Simulation summary

We ran DD-PBE0 on HSE06 geometries on a Ni-on-Mg substitution in cubic MgO (magnesium oxide) (space group No. 225) (charge 0, spin 1, about Oh symmetry) and found that its N↑ − N↓ summed over all Mg atoms is 0.01 electrons, its N↑ − N↓ summed over all Ni atoms is 1.76 electrons and its N↑ − N↓ summed over all O atoms is 0.23 electrons.